First-principles data

Q: What does r²SCAN+rVV10 give for La4As2PSe (P2/m)?
A: The 450 nm reflectance is 30 %, the 550 nm reflectance is 30 %, the 633 nm reflectance is 30 % and the 650 nm reflectance is 30 %.

Task: estimate the DFT-r2SCAN result for Li2PtH2 (Immm).
Answer: 450 nm reflectance 58 %, 550 nm reflectance 63 %, 633 nm reflectance 64 % and 650 nm reflectance 64 %

Q: What does DFT-r2SCAN give for SrGa2H2 (P-3m1)?
A: The 450 nm reflectance is 42 %, the 550 nm reflectance is 41 %, the 633 nm reflectance is 42 % and the 650 nm reflectance is 42 %.

Task: estimate the DFT-r2SCAN result for MnNiGa2 (P4/mmm).
Answer: 450 nm reflectance 44 %, 550 nm reflectance 49 %, 633 nm reflectance 50 % and 650 nm reflectance 49 %

Task: estimate the DFT-r2SCAN result for ZrRhCuAl (F-43m).
Answer: 450 nm reflectance 51 %, 550 nm reflectance 45 %, 633 nm reflectance 36 % and 650 nm reflectance 35 %

Q: What does DFT-r2SCAN give for InGa3Al (C2/m)?
A: The 450 nm reflectance is 86 %, the 550 nm reflectance is 85 %, the 633 nm reflectance is 84 % and the 650 nm reflectance is 84 %.

Q: What does r²SCAN+rVV10 give for SrCuBi (P63/mmc)?
A: The 450 nm reflectance is 50 %, the 550 nm reflectance is 56 %, the 633 nm reflectance is 55 % and the 650 nm reflectance is 53 %.

Task: estimate the DFT-r2SCAN result for MgZrCu (P-62m).
Answer: 450 nm reflectance 55 %, 550 nm reflectance 55 %, 633 nm reflectance 63 % and 650 nm reflectance 64 %

Task: estimate the DFT-r2SCAN result for Ti4Ga2CN (P-3m1).
Answer: 450 nm reflectance 47 %, 550 nm reflectance 56 %, 633 nm reflectance 52 % and 650 nm reflectance 52 %

Task: estimate the DFT-r2SCAN result for Sr2PdP2 (C2/m).
Answer: 450 nm reflectance 30 %, 550 nm reflectance 32 %, 633 nm reflectance 33 % and 650 nm reflectance 33 %

Q: What does DFT-r2SCAN give for Sr2Ni3Si2 (Pmma)?
A: The 450 nm reflectance is 46 %, the 550 nm reflectance is 49 %, the 633 nm reflectance is 56 % and the 650 nm reflectance is 57 %.

Task: estimate the DFT-r2SCAN result for ScCu5Ga7 (Imm2).
Answer: 450 nm reflectance 68 %, 550 nm reflectance 66 %, 633 nm reflectance 66 % and 650 nm reflectance 65 %

Q: What does DFT-r2SCAN give for Ti5Ga2As (Amm2)?
A: The 450 nm reflectance is 46 %, the 550 nm reflectance is 51 %, the 633 nm reflectance is 56 % and the 650 nm reflectance is 56 %.

Q: What does DFT-r2SCAN give for Ni3Zn2P (R-3m)?
A: The 450 nm reflectance is 46 %, the 550 nm reflectance is 54 %, the 633 nm reflectance is 60 % and the 650 nm reflectance is 60 %.

Q: What does DFT-r2SCAN give for CaHgSi (Cmcm)?
A: The 450 nm reflectance is 47 %, the 550 nm reflectance is 43 %, the 633 nm reflectance is 46 % and the 650 nm reflectance is 46 %.

Task: estimate the DFT-r2SCAN result for Rh9Ir2Pd (P4/mmm).
Answer: 450 nm reflectance 77 %, 550 nm reflectance 81 %, 633 nm reflectance 82 % and 650 nm reflectance 82 %